Ga2SiV5 (space group #140) was studied in HSE06, where its C33 equals 304.2 GPa, its C44 equals 75.54 GPa and its ν_H equals 0.289.

Within PBEsol, La5NS4 (space group #139) is found to have a C33 of 207.7 GPa, a C44 of 27.61 GPa, a ν_H of 0.282, an isotropic aggregate V_P of 5.055 km s⁻¹, a transverse sound velocity v_t of the polycrystalline aggregate of 2.783 km s⁻¹ and a Debye temperature from elastic constants of 323.2 K.

AsGaSn2 (space group #122) was studied in PBEsol, where its C33 equals 73.22 GPa, its C44 equals 32.64 GPa, its highest phonon frequency at q = 0 for the cell used in the calculation equals 225.3 cm^-1, its ν_H equals 0.278, its empirical-model Hv equals 3.866 GPa and its isotropic aggregate V_P equals 3.893 km s⁻¹.

NPtRhSr2 (space group #123) was studied in HSE06, where its C33 equals 356.3 GPa, its C44 equals 22.14 GPa and its ν_H equals 0.280.

Within r2SCAN, BaCo4P4Y (space group #123) is found to have a C33 of 152.9 GPa, a C44 of 73.74 GPa, a ν_H of 0.245, an isotropic aggregate V_P of 5.851 km s⁻¹, a transverse sound velocity v_t of the polycrystalline aggregate of 3.399 km s⁻¹ and a Debye temperature from elastic constants of 449.9 K.

Ca4Zn2Al (space group R-3m) was studied in LDA, where its C33 equals 68.34 GPa, its C44 equals 22.43 GPa, its ν_H equals 0.282, its isotropic aggregate V_P equals 4.478 km s⁻¹, its transverse sound velocity v_t of the polycrystalline aggregate equals 2.469 km s⁻¹ and its Debye temperature from elastic constants equals 279.4 K.

Within HISS, CaPt3PdB (space group P6/mmm) is found to have a C33 of 287.2 GPa, a C44 of 44.96 GPa and a ν_H of 0.327.

TaNbInC (space group P-6m2) was studied in PBEsol, where its C33 equals 299.0 GPa, its C44 equals 116.5 GPa, its ν_H equals 0.246, its isotropic aggregate V_P equals 5.492 km s⁻¹, its transverse sound velocity v_t of the polycrystalline aggregate equals 3.186 km s⁻¹ and its Debye temperature from elastic constants equals 423.1 K.

ordered TaW0.5Mo0.5C2 (space group #156) was studied in PBEsol, where its C33 equals 861.0 GPa, its C44 equals 176.4 GPa, its ν_H equals 0.250, its isotropic aggregate V_P equals 6.840 km s⁻¹, its transverse sound velocity v_t of the polycrystalline aggregate equals 3.948 km s⁻¹ and its Debye temperature from elastic constants equals 591.5 K.

Within PBEsol, Ca4Pt3 (space group #166) is found to have a C33 of 91.82 GPa, a C44 of 30.03 GPa, a ν_H of 0.305, an isotropic aggregate V_P of 3.558 km s⁻¹, a transverse sound velocity v_t of the polycrystalline aggregate of 1.885 km s⁻¹ and a Debye temperature from elastic constants of 220.3 K.

Within PBEsol, Al2CuNi2 (space group #160) is found to have a C33 of 326.7 GPa, a C44 of 61.77 GPa, a ν_H of 0.328, an isotropic aggregate V_P of 6.021 km s⁻¹, a transverse sound velocity v_t of the polycrystalline aggregate of 3.047 km s⁻¹ and a Debye temperature from elastic constants of 443.1 K.

Within HSE06, Nb2Ir9Rh (space group P4/mmm) is found to have a C33 of 604.8 GPa, a C44 of 257.5 GPa and a ν_H of 0.238.